Within ωB97M(2)//PBE0-D3(BJ), the gas-phase reaction AlHI2 → AlHI + I (remark: not checked against measurements) is found to have a reaction enthalpy at 298 K of 340.0 kJ/mol. the gas-phase silylation IrCl3 + SiH4 → Ir(SiH3)Cl2 + HCl was studied in PW6B95-D3(BJ)//ωB97X-D3(BJ) (remark: not checked against measurements; strong spin-orbit coupling is left out), where its reaction enthalpy at 298 K equals -86.5 kJ/mol. Within r²SCAN-D4//ωB97X-D3(BJ), the formation of Ti(N(CH3)2)I3 and SiH3I from TiI4 and SiH3N(CH3)2 by gas-phase ligand exchange (remark: not checked against measurements) is found to have a reaction enthalpy at 298 K of -6.2 kJ/mol. Within ωB97M-V//PBE0-D3(BJ), the gas-phase reaction BH2(OiPr) → BH3 + Me2CO (remark: not checked against measurements) is found to have a reaction enthalpy at 298 K of 204.2 kJ/mol, a Gibbs energy of reaction at 298 K and 1 bar of 157 kJ/mol, a Gibbs energy of reaction at 500 K and 1 bar of 125 kJ/mol and a Gibbs energy of reaction at 700 K and 1 bar of 93 kJ/mol. Within optB88-vdW//PBE0-D3(BJ), the gas-phase reaction Al(CH3CH(CH2)CH3)Br2 → AlHBr2 + CH3C(CH2)CH3 (remark: the same calculation in ωB97M-V missed its lab check) is found to have a reaction enthalpy at 298 K of 102.1 kJ/mol. the gas-phase reaction Bi(tBu)3 → BiH(tBu)2 + Me2C=CH2 was studied in r²SCAN-D4//PBE0-D3(BJ) (remark: not checked against measurements), where its reaction enthalpy at 298 K equals 70.9 kJ/mol. the gas-phase metathesis Ni(C3H5)(C5H5) + BH3 → NiH(C5H5) + BH2CH2CHCH2 was studied in r²SCAN-D4//ωB97X-D3(BJ) (remark: not checked against measurements), where its reaction enthalpy at 298 K equals 112.5 kJ/mol. Within r²SCAN-D4//PBE0-D3(BJ), the gas-phase reaction CH3C(CH3)2CH3 → CH3C(CH2)(CH3)CH3 + H (remark: not checked against measurements) is found to have a reaction enthalpy at 298 K of 407.2 kJ/mol. the gas-phase abstraction Pt(CH3)3Cp + H → Pt(CH2)(CH3)2Cp + H2 was studied in ωB97M-V//ωB97X-D3(BJ) (remark: this method missed its lab check on transition metals' reaction enthalpies), where its reaction enthalpy at 298 K equals -13.4 kJ/mol, its Gibbs energy of reaction at 100 °C and 1 bar equals -20.2 kJ/mol, its Gibbs energy of reaction at 200 °C and 1 bar equals -22.6 kJ/mol, its Gibbs energy of reaction at 300 °C and 1 bar equals -25.2 kJ/mol and its Gibbs energy of reaction at 400 °C and 1 bar equals -27.9 kJ/mol. Within PBE0-D3(BJ), the gas-phase reaction Al(N(CH3)2)2(Me-amd) → Al(CH3NCH2)(N(CH3)2)(Me-amd) + H (Me-amd: N,N'-dimethylacetamidinate) (remark: not checked against measurements) is found to have a reaction enthalpy at 298 K of 355.6 kJ/mol and a reaction entropy at 298 K and 1 bar of 130 J/(mol K). Within ωB97M-V//PBE0-D3(BJ), the gas-phase reaction Nb(NtBu)(OiPr)3 → Nb(NtBu)(OH)(OiPr)2 + propene (remark: not checked against measurements) is found to have a reaction enthalpy at 298 K of 77.1 kJ/mol, a Gibbs energy of reaction at 298 K and 1 bar of 14 kJ/mol, a Gibbs energy of reaction at 500 K and 1 bar of -30 kJ/mol and a Gibbs energy of reaction at 700 K and 1 bar of -75 kJ/mol. the insertion MoF5(g) + SiCl2(g) → Mo(SiCl2F)F4(g) was studied in ωB97M-V//ωB97X-D3(BJ) (remark: this method missed its lab check on transition metals' reaction enthalpies), where its reaction enthalpy at 298 K equals -194.2 kJ/mol, its Gibbs energy of reaction at 100 °C and 1 bar equals -130.7 kJ/mol, its Gibbs energy of reaction at 200 °C and 1 bar equals -113.1 kJ/mol, its Gibbs energy of reaction at 300 °C and 1 bar equals -95.5 kJ/mol and its Gibbs energy of reaction at 400 °C and 1 bar equals -77.9 kJ/mol. the gas-phase reaction HfEt4 + H2S → HfEt3(SH) + C2H6 was studied in CCSD(T)//PBE0-D3(BJ) (remark: not checked against measurements), where its reaction enthalpy at 298 K equals -154.2 kJ/mol. Within PBE0-D3(BJ), the gas-phase reaction Te(nPr)2 → TeH(nPr) + propene (remark: not checked against measurements) is found to have a reaction enthalpy at 298 K of 97.3 kJ/mol and a reaction entropy at 298 K and 1 bar of 180 J/(mol K). Within ωB97M(2)//PBE0-D3(BJ), the gas-phase reaction Ga(OMe)3 + H2O → Ga(OH)(OMe)2 + MeOH (remark: not checked against measurements) is found to have a reaction enthalpy at 298 K of -2.5 kJ/mol. Within CCSD(T)//ωB97X-D3(BJ), the formation of Al(N(CH3)2)Cl2 and SiH3Cl from AlCl3 and SiH3N(CH3)2 by gas-phase ligand exchange (remark: not checked against measurements) is found to have a reaction enthalpy at 298 K of 11.1 kJ/mol. the gas-phase reaction WHBr4 → WBr3 + HBr was studied in r²SCAN-D4//PBE0-D3(BJ) (remark: not checked against measurements), where its reaction enthalpy at 298 K equals 161.8 kJ/mol. the insertion Al(CH3)2Cl(g) + SiF2(g) → Al(SiF2CH3)(CH3)Cl(g) was studied in r²SCAN-D4//ωB97X-D3(BJ), where its reaction enthalpy at 298 K equals -146.1 kJ/mol. Within CCSD(T)//ωB97X-D3(BJ), the gas-phase ligand exchange MoO2F2 + AlH3 → MoH(O)2F + AlH2F (remark: not checked against measurements) is found to have a reaction enthalpy at 298 K of -71.4 kJ/mol. the gas-phase reaction CH3C(O)NCH2 → CH3CO + CH2N was studied in CCSD(T)//PBE0-D3(BJ) (remark: not checked against measurements), where its reaction enthalpy at 298 K equals 304.6 kJ/mol. Within r²SCAN-D4//ωB97X-D3(BJ), the gas-phase ligand exchange ScCp2Cl + BH3 → ScHCp2 + BH2Cl (remark: not checked against measurements) is found to have a reaction enthalpy at 298 K of 118.5 kJ/mol. Within CCSD(T)//PBE0-D3(BJ), the gas-phase reaction C2H4 → CH2CH + H is found to have a reaction enthalpy at 298 K of 461.3 kJ/mol. the gas-phase reaction Si(CH3)3(N(C(CH3)(NCH3))(CH3)) → Si(CH2)(CH3)(N(C(CH3)(NCH3))(CH3)) + CH4 was studied in CCSD(T)//PBE0-D3(BJ) (remark: not checked against measurements), where its reaction enthalpy at 298 K equals 170.4 kJ/mol. gas-phase abstraction from SnCl4 by atomic hydrogen to form SnCl3 and HCl was studied in r²SCAN-D4//ωB97X-D3(BJ), where its reaction enthalpy at 298 K equals -91.1 kJ/mol. the gas-phase reaction Rh(Me-amd)3 + NH3 → Rh(NH2)(Me-amd)2 + HMe-amd (Me-amd: N,N'-dimethylacetamidinato) was studied in r²SCAN-D4//PBE0-D3(BJ) (remark: not checked against measurements), where its reaction enthalpy at 298 K equals 113.1 kJ/mol. Within r²SCAN+rVV10//PBE0-D3(BJ), the gas-phase reaction CoH(PF3)4 → Co(PF3)4 + H (remark: not checked against measurements) is found to have a reaction enthalpy at 298 K of 303.2 kJ/mol. the gas-phase reaction SiH3OCH(CH2N(CH3)2)(CH3) → SiH3OCH(CH2NCH3)(CH3) + CH3 was studied in rev-vdW-DF2//PBE0-D3(BJ) (remark: not checked against measurements), where its reaction enthalpy at 298 K equals 323.1 kJ/mol. Within PBE0-D3(BJ), the gas-phase reaction SnMe3(iBu) → SnHMe3 + Me2C=CH2 (remark: not checked against measurements) is found to have a reaction enthalpy at 298 K of 96.2 kJ/mol and a reaction entropy at 298 K and 1 bar of 159 J/(mol K). Within r²SCAN+rVV10//PBE0-D3(BJ), the gas-phase reaction Al(EtCp)I2 → AlI2 + EtCp (remark: not checked against measurements) is found to have a reaction enthalpy at 298 K of 300.4 kJ/mol. the gas-phase abstraction In(CH3)3 + H → In(CH2)(CH3)2 + H2 was studied in PW6B95-D3(BJ)//ωB97X-D3(BJ), where its reaction enthalpy at 298 K equals -13.3 kJ/mol. Within PBE0-D3(BJ)//ωB97X-D3(BJ), the gas-phase reaction Ru(C2H5)Cp(CO)2 + Si(NH2)4 → Ru(NH2)Cp(CO)2 + Si(NH2)3(CH2CH3) (second reactant: a molecular model of an amino group; surface modeled: silicon nitride) (remark: not checked against measurements) is found to have a reaction enthalpy at 298 K of 100.0 kJ/mol. the gas-phase reaction PbEt4 → PbHEt3 + C2H4 was studied in CCSD(T)//PBE0-D3(BJ) (remark: not checked against measurements), where its reaction enthalpy at 298 K equals 99.9 kJ/mol.